According to r2SCAN, Al4Ga3In3P6As4 (Cm) has an energy of formation of -0.51 eV per atom.